Calculated properties

NbCo₃, film with its surfaces parallel to the (0001) planes, ca. 14 Å thick, outermost cobalt exchanged for iridium by vdW-DF2 -> computed band gap 0.00 eV
ZrTi₄Co (P4/mmm, tetragonal), tantalum replacing zirconium, substitution level 1/4 by HSE06 -> electronic DOS in a window of about ±0.4 eV centered on the Fermi energy 0.792 states/eV per atom, spin polarisation near the Fermi level 5.85 %, net magnetic moment of the simulation cell (spin only) 1.318 μB, maximum spin magnetic moment on a single atom 1.632 μB
AsP₅ (Cm, monoclinic) by HSE06+D3(BJ) -> computed band gap 0.74 eV
TaRu₂Ge (1 0 0) (I4/mmm, tetragonal), film thickness 10.3 Å by BEEF-vdW (remark: doubtful: it includes the strain energy of another functional's geometry) -> surface energy per unit area 2.22 J m⁻²
Sc6As5Se (C2/m), neutral Se-on-As antisite (site 3 of 3), 36-atom cell by HSE06 -> electronic DOS in a window of about ±0.4 eV centered on the Fermi energy 0.204 states/eV per atom
Zr3NbS8 (R-3m), sheet, 2 layers by HSE06 -> WF 5.42 eV
AlBNP (R3m, rhombohedral), zinc replacing aluminum, substitution level 1/13 by PET-MAD-S 1.6+D3(BJ) (machine-learned potential) -> substitution energy 1.58 eV
ScIrO₄ (0 0 1) (P2₁/c, monoclinic), film thickness 3.5 Å by HSE06 -> computed band gap 1.84 eV
Fe₂NiTe₂ (Ibam, orthorhombic), 2D form, 2 monolayers by LDA -> net magnetic moment μ 1.12 μ_B/atom
defect wurtzite HC₂N₃ (1 1 0), film thickness 3.9 Å by r2SCAN+D3(BJ)-ATM -> IP 6.64 eV
SrNiCuSi (112̄0) (P6̄m2, hexagonal), film thickness 4.0 Å by HSE06 -> computed band gap 0.00 eV
Nb₂Ni₃Si (101̄0) (P6₃/mmc, hexagonal), film thickness 8.3 Å by vdW-DF3-opt2 -> computed band gap 0.00 eV
Mg₅MnS₆ (C2/m, monoclinic) by HSE06 -> E_f -1.52 eV per atom
Mg5Se4Te (I-4m2) by rVV10 -> elastic stiffness c13 37.68 GPa, elastic stiffness c33 53.10 GPa, elastic stiffness c44 21.66 GPa, isotropic Poisson ratio (VRH) 0.344, vL (polycrystal) 4.374 km/s, polycrystalline shear wave velocity 2.131 km/s
Fe₃Pd₅ (Cmmm, orthorhombic), neutral palladium-on-iron antisite defect (next to 2 Fe and 10 Pd), Fe-rich limit, 32-atom supercell by PBEsol -> formation energy E_f 0.01 eV
WPO₄F (C2/c, monoclinic), neutral oxygen vacancy (site 1 of 2), cell size N_atoms = 28 by HSE06 -> electronic DOS in a window of about ±0.4 eV centered on the Fermi energy 0.159 states/eV per atom
Ir4Rh (I4/m), (110) surface, 12.8 Å film by HSE06 -> computed band gap 0.00 eV
BaScAuTe₃ (1 1 0) (Cmcm, orthorhombic), film thickness 4.2 Å by BEEF-vdW (remark: doubtful: it includes the strain energy of another functional's geometry) -> surface energy per unit area 0.47 J m⁻²
YPt₂Ge (1 1 0) (Pnma, orthorhombic), film thickness 7.6 Å by HISS -> WF 4.33 eV
Ti₅Ru₄Zn (1 1 0) (P4/mmm, tetragonal), film thickness 8.6 Å by HISS -> WF 4.64 eV
ordered Sr₀.₅Ca₀.₅ZnSn (P3m1, trigonal), scandium replacing strontium, substitution level 1/4 by r²SCAN (remark: doubtful: it includes the strain energy of another functional's geometry) -> substitution energy 0.98 eV
CaCuAl (I4/mmm, tetragonal) by PBEsol -> E_f -0.23 eV per atom
Co₃Zn₂Ge₂, film with its surfaces parallel to the (0001) planes, around 13 Å in thickness, indices relative to the ordered structure's axes, outermost Zn exchanged for Cd by HSE06 -> WF 3.54 eV
Pt₂PdSn₆ (P3̄m1, trigonal) by HSE06 -> computed band gap 0.00 eV